formula; symmetry; system; theory; result; experiment
triclinic CrSbS8; P1, No. 1; -; DFT-PBE; ΔE_f -0.24 eV/atom; -
rhombohedral rhodium zirconium selenide (RhZr2Se6); R-3, No. 148; -; DFT (r2SCAN); "ρ_calc 5.59 g/cc; formation energy ΔE_cp relative to the most competing phases 99 meV/atom; cohesive energy (E_coh) 4.68 eV/atom; DOS at E_F 0.47 per eV per atom"; -
Cs2SrBr2Cl2; I212121; -; r2SCAN+rVV10; V/N 36.8 A^3/atom; -
hexagonal TiOF2; P-6m2, No. 187; element: K; r2SCAN+U; "avg. E_bind of interstitial K 2.79 eV/atom; V_avg for K intercalation 2.79 V; volume expansion upon K insertion 2.7 %; potassium atoms accommodated per host formula unit 0.33; E_hull of the K-filled phase (that phase excluded from the hull) 49 meV/atom"; -
tetragonal barium copper uranium oxide (Ba2CuUO6); I4/m, No. 87; -; r2SCAN+U; V/N 14.9 A^3/atom; -
orthorhombic AsCl5; Pmmn, No. 59; -; r2SCAN+D4; ΔE_f -0.60 eV/atom; -
orthorhombic barium nickel germanide (Ba2NiGe3); Fmmm, No. 69; -; DFT (r2SCAN); calculated band gap 0.00 eV; -
rhombohedral InTeI; R-3m, No. 166; -; rev-vdW-DF2; ρ_calc 5.15 g/cc; InTeI (monoclinic, P21/c): density = 5.07 g/cm³ (experimental density, not X-ray)
Rb2PdI5Br; Fmm2; -; r2SCAN+rVV10; ΔE_f -0.91 eV/atom; -
monoclinic RbSbSe3; C2/m, No. 12; -; optB86b-vdW; net spin moment 0.00 Bohr magnetons per atom; -
KVMoF6; Ima2; -; r2SCAN+U; ΔE_f -2.93 eV/atom; -
triclinic nickel vanadium oxide (NiVO3); P-1, No. 2; -; r2SCAN+U; "ρ_calc 5.32 g/cc; formation energy ΔE_cp relative to the most competing phases 43 meV/atom"; -
cubic lithium zirconium oxide (Li4ZrO4); P-43m, No. 215; -; r2SCANh; "calculated smallest direct band-gap energy E_g,dir 6.87 eV; ρ_calc 3.31 g/cc"; Li4ZrO4 (monoclinic, Cc): density = 3.86 g/cm³
LaAuO2; R-3m; -; hybrid DFT (HSE06); calculated band gap 3.76 eV; -
SrCaCoN2; C2/m; -; DFT (r2SCAN); net spin moment 0.00 Bohr magnetons per atom; -
CaBiO3; Pnma; -; DFT (r2SCAN); V/N 14.4 A^3/atom; -